Simulation summary

crystal, system, theory, remark, relative energy ΔE referenced to 0.875 perovskite SrTiO3 and 0.125 perovskite NdAlO3 [meV per formula unit]
"perovskite SrTiO3:Nd,Al (1 Nd_Sr + 1 Al_Ti per 8 f.u.)", "one SQS supercell, lattice and ions fully relaxed", HSE06 on r2SCAN+rVV10 geometries, not checked against measurements; the frozen 4f shell biases this method, 48.4